First-principles data

[PBEsol ΔSCF on r²SCAN+rVV10 geometries] uncovered (110) face of tungsten, C atom (bonded to H, 2 C and Co; one of 5 alike) of intact adsorbed CoCp(CO)2, coverage = 0.88/nm2 (remark: its lab check passed, but had no case like this; at best metastable, as a reacted form is lower): core-level C 1s binding energy (from the Fermi level, calibrated to one measured line) = 284.60 eV
[PBEsol ΔSCF on r²SCAN+rVV10 geometries] hydroxylated α-Al₂O₃ (0001) facet with bridge-bonded OH at a surface concentration of 15.3/nm², C atom (bonded to 3 H and C; one of 2 alike) of intact adsorbed Mg(EtCp)2, coverage = 0.73/nm2 (remark: its lab check passed, but had no case like this; partly dissociated, with a bond stretched by over 18%): core-level C 1s binding energy (from the vacuum level of the adsorbate-free surface, calibrated to one measured line) = 288.23 eV
[r²SCAN ΔSCF on r²SCAN+rVV10 geometries] bare, unpassivated (-111) surface of the monoclinic polymorph of ZrO₂, C atom (in C2H6ClSi; bonded to 3 H and Si; one of 2 alike) of reacted SiMe2Cl2 (split into C2H6ClSi (on O and Zr) and Cl (on Zr)), coverage = 0.75/nm2 (remark: its lab check passed, but had no case like this; other products may be lower): core-level C 1s binding energy (from the vacuum level of the adsorbate-free surface, calibrated to one measured line) = 289.59 eV
[HSE06 ΔSCF on r²SCAN+rVV10 geometries] amorphous HfO2 with 6.7 F per nm², C atom (bonded to 3 H and Si; one of 3 alike) of intact adsorbed SiHMe3, coverage 0.84 per nm² (remark: its lab check passed, but had no case like this; one small patch, and a learned potential made the glass; the surface is metastable, as it has a lower form): core-level C 1s binding energy (from the vacuum level of the adsorbate-free surface, calibrated to one measured line) = 289.93 eV
[HSE06 ΔSCF on r²SCAN+rVV10 geometries] β-Si₃N₄ (0001) with surface densities of 6.0 nm⁻² for OH and 6.0 nm⁻² for NH, C atom (bonded to 3 H and Al; one of 2 alike) of intact adsorbed AlMe2(OiPr), coverage = 0.67/nm2 (remark: its lab check passed, but had no case like this; the surface is metastable, as it has a lower form): core-level C 1s binding energy (from the vacuum level of the adsorbate-free surface, calibrated to one measured line) = 288.47 eV
[r²SCAN ΔSCF on r²SCAN+rVV10 geometries] uncovered (111) face of copper, C atom (in C4H10AlO; bonded to H, O and 2 C) of the adsorbed product of the step AlMe2(OiPr) → AlMe(OiPr)* + Me*, coverage = 1.14/nm2 (remark: its lab check passed, but had no case like this; the product may have lower forms): core-level C 1s binding energy (from the Fermi level, calibrated to one measured line) = 286.38 eV
[RPBE ΔSCF on r²SCAN+rVV10 geometries] uncovered (111) face of iridium, C atom (bonded to 3 H and N; one of 4 alike) of intact adsorbed Zr(NEtMe)4, coverage = 0.63/nm2 (remark: its lab check passed, but had no case like this): core-level C 1s binding energy (from the Fermi level, calibrated to one measured line) = 284.56 eV
[RPBE ΔSCF on r²SCAN+rVV10 geometries] bare Pt(111), C atom (bonded to H and 2 O) of intact adsorbed HCOOH, coverage 0.94 per nm²: core-level C 1s binding energy (from the Fermi level, calibrated to one measured line) = 287.37 eV
[RPBE ΔSCF on r²SCAN+rVV10 geometries] uncovered (0001) face of cobalt, C atom (bonded to H and 2 C; one of 5 alike) of intact adsorbed MgCp2, coverage = 1.19/nm2 (remark: its lab check passed, but had no case like this; partly dissociated, with a bond stretched by over 18%; at best metastable, as a reacted form is lower): core-level C 1s binding energy (from the Fermi level, calibrated to one measured line) = 284.16 eV
[HSE06 ΔSCF on r²SCAN+rVV10 geometries] (101) face of alpha-cristobalite SiO₂ carrying 4.9 hydroxyls per square nanometre as single silanols, C atom (in C6H16HfN2O; bonded to 2 H, N and C; one of 2 alike) of the adsorbed product of the step O-Hf(NEtMe)3* + O → O-HfO(NEtMe)2* + NEtMe (earlier: Hf(NEtMe)4 binds at O-H and loses NEtMe as HNEtMe), coverage = 0.61/nm2 (remark: its lab check passed, but had no case like this; the product may have lower forms): core-level C 1s binding energy (from the vacuum level of the adsorbate-free surface, calibrated to one measured line) = 291.38 eV
[r²SCAN ΔSCF on r²SCAN+rVV10 geometries] bare zinc-blende ZnS(110), C atom (bonded to H, N and C; one of 2 alike) of intact adsorbed pyridine, coverage = 0.82/nm2 (remark: its lab check passed, but had no case like this; less sure, as electrons probably drifted into a level that the hole pulls down): core-level C 1s binding energy (from the vacuum level of the adsorbate-free surface, calibrated to one measured line) = 291.53 eV
[PBEsol ΔSCF on r²SCAN+rVV10 geometries] bare AlN(10-10), C atom (in C2H5; bonded to 3 H and C) of the adsorbed product of the step ZnEt2 → ZnEt* + Et*, coverage 1.08 per nm² (remark: its lab check passed, but had no case like this; the product may have lower forms): core-level C 1s binding energy (from the vacuum level of the adsorbate-free surface, calibrated to one measured line) = 289.52 eV
[r²SCAN ΔSCF on r²SCAN+rVV10 geometries] uncovered (110) face of tantalum, C atom (in C2H4; bonded to 3 H and C) of reacted GaEt3 (split into C2H5Ga (on Ta), C2H5 (on Ta), C2H4 (on Ta) and H (on Ta)), coverage = 0.81/nm2 (remark: its lab check passed, but had no case like this; other products may be lower): core-level C 1s binding energy (from the Fermi level, calibrated to one measured line) = 285.01 eV
[r²SCAN ΔSCF on r²SCAN+rVV10 geometries] uncovered (111) face of aluminum, C atom (bonded to H and 2 O, and to Al of the surface) of intact adsorbed HCOOH, coverage = 0.91/nm2 (remark: its lab check passed, but had no case like this): core-level C 1s binding energy (from the Fermi level, calibrated to one measured line) = 286.44 eV
[PBEsol ΔSCF on r²SCAN+rVV10 geometries] Ru(0001), with a full layer of H in fcc hollows, C atom (in C8H23N2Si; bonded to 3 H and C; 4.0 Å above the adsorbate-free surface's top heavy atom; one of 2 alike) of reacted SiH2(NEt2)2 (turned into C8H23N2Si (with H from the slab, on Ru)), coverage 0.63 per nm² (remark: its lab check passed, but had no case like this; other products may be lower; the hole is probably overscreened in this small cell): core-level C 1s binding energy (from the Fermi level, calibrated to one measured line) = 285.71 eV
[r²SCAN ΔSCF on r²SCAN+rVV10 geometries] amorphous InGaZnO₄ surface with OH at an areal density of 6.9 nm⁻², C atom (in C2H7GaNO; bonded to 3 H and N; one of 2 alike) of the adsorbed product of the step O-Ga(NMe2)2* + H2O → O-Ga(NMe2)(OH)* + HNMe2 (earlier: Ga(NMe2)3 monomer binds at O-H and loses NMe2 as HNMe2), coverage = 0.86/nm2 (remark: its lab check passed, but had no case like this; one small patch, and a learned potential made the glass; the surface is metastable, as it has a lower form; the product may have lower forms): core-level C 1s binding energy (from the vacuum level of the adsorbate-free surface, calibrated to one measured line) = 290.90 eV